Simulation summary

BaBi2F12 (No. 2) was studied in rVV10, where its conduction-band effective mass equals 0.86 m_0.
BaO3Sn2 (No. 63) was studied in PBEsol, where its conduction-band effective mass equals 0.19 m_0.
Ag2GeSiS4 (Pmn21) was studied in r2SCAN, where its conduction-band effective mass equals 0.64 m_0.
Within PBEsol, ordered Hf0.25Ti0.75NiSi (No. 215) is found to have a conduction-band effective mass of 0.77 m_0.
Sr2SiO4 (I4/mmm) was studied in AM05 (remark: doubtful), where its conduction-band effective mass equals 0.55 m_0.
ZnSi2O5 (Cmcm) was studied in PBEsol, where its conduction-band effective mass equals 0.37 m_0.
Ca6HfS3Se5 (No. 42) was studied in HSE06, where its conduction-band effective mass equals 0.54 m_0.
Within LDA, Cs2GeI4 (I4/mmm) is found to have a conduction-band effective mass of 0.16 m_0.
An isolated sheet of ordered HfS0.5Se1.5 (No. 11) (1 layer) was studied in r2SCAN+D3(BJ) (remark: doubtful), where its conduction-band effective mass equals 0.39 m_0.
ordered MgPbSe1.5Te0.5 (No. 1) was studied in r2SCAN (remark: doubtful), where its conduction-band effective mass equals 0.30 m_0.
ordered Hf1.5Zr0.5Pt2GaBi (No. 5) was studied in r2SCAN, where its conduction-band effective mass equals 0.72 m_0.
Within r2SCAN, AuCsPRb (No. 40) (remark: doubtful) is found to have a conduction-band effective mass of 0.48 m_0.
ordered Cs0.5Rb0.5YSe2 (No. 187) was studied in PBEsol, where its conduction-band effective mass equals 0.50 m_0.
Within PBEsol, CsRbHCl (R3m) is found to have a conduction-band effective mass of 0.50 m_0.
ordered Mg0.25Hg0.25Zn0.25Cd0.25S (No. 8) was studied in PBEsol, where its conduction-band effective mass equals 0.13 m_0.
Within PBEsol, BeHg3Te5Zn (No. 1) is found to have a conduction-band effective mass of 0.03 m_0.
Within HSE06, hafnium germanate (No. 141) is found to have a conduction-band effective mass of 0.47 m_0.
Within optB88-vdW, KIrS2 (P-3m1) is found to have a conduction-band effective mass of 0.44 m_0.
Within vdW-DF2, Al2AsB2Ga2P5 (No. 5) (remark: doubtful) is found to have a conduction-band effective mass of 0.38 m_0.
ordered Na0.5Li0.5O (No. 194) was studied in r2SCAN, where its conduction-band effective mass equals 0.59 m_0.
A sheet of Hf2ZrS2Se4 (C2/m) (2 layers) was studied in HSE06+D3 (remark: doubtful), where its conduction-band effective mass equals 0.38 m_0.
CsRbPdH4 (I-4m2) was studied in TASK, where its conduction-band effective mass equals 1.23 m_0.
I4LiSc (No. 12) was studied in HSE06+D3 (remark: doubtful), where its conduction-band effective mass equals 1.13 m_0.
Within r2SCAN, Sc7Ga5Ge6O30 (P1) is found to have a conduction-band effective mass of 0.42 m_0.